Q: What does r2SCAN+rVV10 give for C30H12O4 (P-1)?
A: The harmonic mean of the directional hole effective masses is 1.940 m0.

Task: estimate the DFT (PBEsol) result for Cr₄WV (Pmma).
Answer: average DOS within approximately ±0.4 eV of the Fermi level 1.296 states/eV per atom

Task: estimate the DFT (r2SCAN) result for W2CoIrSi2 (R-3m) (on the lattice of W2CoNiSi2).
Answer: average DOS within approximately ±0.2 eV of the Fermi level 0.513 states/eV per atom

Q: What does PBEsol+DMFT give for AlCo₈ (I4/mmm)?
A: The largest long-lived d-shell local moment in the paramagnetic state is 0.668 μB, the max. instantaneous d moment is 1.562 μB and the mass enhancement m*/m is 2.023.

Q: What does DFT (PBEsol) give for Ti₄Mg₂CN (P-3m1)?
A: The enthalpy of formation is -0.78 eV/atom.

Task: estimate the DFT (PBEsol) result for In₈Ag (I4/mmm) (at a pressure of 6 GPa).
Answer: cell volume per atom 22.0 Å^3/atom

Task: estimate the DFT (PBEsol) result for YLaRb₂O₄ (P2/m).
Answer: harmonic mean of the directional hole effective masses 1.076 m0, polycrystalline shear modulus in the Voigt-Reuss-Hill approximation 43.04 GPa, Hill-averaged Young's modulus 109.3 GPa, polycrystalline Poisson's ratio ν (Hill average) 0.269 and polycrystalline longitudinal sound velocity 5.055 km/s

Task: estimate the DFT (r2SCAN) result for Pd₂WTiSi₂ (P2₁/m) (cell parameters taken from TiWNi₂Si₂).
Answer: average distance from each atom to its closest neighbor 2.338 Å and ⟨d⟩ from the Pd site to its 4 NNs 2.320 Å

Q: What does PET-OMat-S (machine-learned potential) give for Mg3BN3 (P4/mmm) (remark: without LO-TO splitting)?
A: The maximum zone-center phonon frequency (no LO-TO splitting) is 1720 cm^-1.

Q: What does DFT (PBEsol) give for Cu₆Ni₅Mn (Immm)?
A: The average DOS within approximately ±0.4 eV of the Fermi level is 1.015 states/eV per atom, the spin polarization P close to the Fermi level is -12.16 %, the polycrystalline shear modulus in the Voigt-Reuss-Hill approximation is 69.75 GPa, the Hill-averaged Young's modulus is 186.2 GPa, the maximum local spin moment is 3.377 μB and the polycrystalline Poisson's ratio ν (Hill average) is 0.335.

Q: What does DFT (r2SCAN) give for GaNiF₅ (Immm) (cell parameters taken from ZnGaF₅) (remark: doubtful)?
A: The electron effective mass is 5.64 m0.

Q: What does DFT (LDA) give for CoAuCu4Sn6 (P-3m1) (at 10 GPa)?
A: The calculated bandgap is 0.00 eV.